First-principles data

| Crystal | Symmetry | System | Theory | Result |
|---|---|---|---|---|
| CsCdSbTe2S | Cmc21 | - | r2SCAN+rVV10 | atomic volume 34.1 Å3/atom |
| K<sub>2</sub>LiScSb<sub>2</sub> | #115 | - | hybrid DFT (HSE06) | calculated energy band gap 1.85 eV |
| NaCu2InI6 | C2/m | - | hybrid DFT (HSE06) | calculated energy band gap 0.59 eV |
| CsFe2P2 | I4/mmm | - | DFT (r2SCAN) | volumetric mass density 4.62 g/cm³; energy above the convex hull of competing phases -49 meV/atom; cohesive energy 3.85 eV atom⁻¹; total DOS at the Fermi energy 0.37 per eV per atom |
| ordered Ga<sub>0.5</sub>Al<sub>0.5</sub>Te<sub>0.75</sub>Se<sub>0.25</sub> | #156 | - | hybrid DFT (HSE06) | calculated energy band gap 1.45 eV |
| PdZrF<sub>6</sub> | #148 | compare: mixture | LDA against the same mixture | ΔE<sub>LDA</sub> vs. competing-phase mixture 103 meV/atom |
| Mg<sub>2</sub>CrO<sub>4</sub> | #227 | - | DFT-PBE | atomic volume 10.5 Å3/atom |
| NdSbTe | #129 | - | r2SCAN+rVV10 | atomic volume 29.8 Å3/atom |
| BiPd<sub>2</sub>O<sub>4</sub> | #2 | - | DFT (r2SCAN) | atomic volume 12.9 Å3/atom |
| ordered W<sub>0.5</sub>Mo<sub>0.5</sub>Pt | #123 | - | DFT (r2SCAN) | volumetric mass density 18.28 g/cm³; cohesive energy 6.47 eV atom⁻¹; total DOS at the Fermi energy 0.69 per eV per atom |
| barium gadolinium fluoride (BaGdF<sub>5</sub>) | #15 | - | DFT-PBE | magnetic moment per atom 0.00 μB per atom |
| MnFeO<sub>3</sub> | #12 | - | r2SCAN+U | atomic volume 11.3 Å3/atom |
| UFeCoSi<sub>2</sub> | #129 | nonmagnetic calculation | DFT (r2SCAN) | enthalpy of formation -0.41 eV atom⁻¹ |
| Y<sub>2</sub>Ta<sub>7</sub>Ir<sub>3</sub>B<sub>8</sub> | #47 | - | DFT-PBE | volumetric mass density 13.47 g/cm³; energy above the convex hull of competing phases 49 meV/atom; cohesive energy 7.63 eV atom⁻¹; total DOS at the Fermi energy 0.33 per eV per atom |
| CsNiO2 | C2/c | - | r2SCAN+U | atomic volume 22.1 Å3/atom |
| LaFeSb2 | P4/nmm | - | DFT-PBE | volumetric mass density 7.25 g/cm³; energy above the convex hull of competing phases 83 meV/atom; cohesive energy 4.21 eV atom⁻¹; total DOS at the Fermi energy 0.75 per eV per atom |
| Li<sub>4</sub>Fe<sub>3</sub>TiO<sub>8</sub> | #12 | - | r2SCAN+U | atomic volume 9.2 Å3/atom |
| CsLaAc<sub>4</sub>Bi<sub>4</sub>S<sub>2</sub> | #164 | - | hybrid DFT (HSE06) | calculated smallest direct band-gap energy E<sub>g</sub>,dir 0.81 eV |
| MgRh<sub>6</sub>Si<sub>4</sub> | #187 | - | DFT (r2SCAN) | magnetic moment per atom 0.00 μB per atom |
| BiAsO<sub>3</sub> | #11 | - | DFT (r2SCAN) | magnetic moment per atom 0.00 μB per atom |
| NiMnF<sub>4</sub> | #13 | - | r2SCAN+U | largest atom-resolved magnetic moment 4.24 μB; μ<sub>0M</sub> 0.49 T; magnetic energy difference ΔE = E<sub>other</sub> − E<sub>FM</sub> (lowest-energy other order) -26 meV per magnetic atom |
| LuMnCo | Imma | - | DFT (r2SCAN) | magnetic moment per atom 1.31 μB per atom |
| LiGdCd<sub>2</sub> | #123 | - | DFT (r2SCAN) | volumetric mass density 6.68 g/cm³; energy above the convex hull of competing phases 99 meV/atom; cohesive energy 2.15 eV atom⁻¹; total DOS at the Fermi energy 0.65 per eV per atom |
| NaLiCrO<sub>4</sub> | #63 | - | DFT (r2SCAN) | volumetric mass density 2.88 g/cm³; cohesive energy 4.58 eV atom⁻¹ |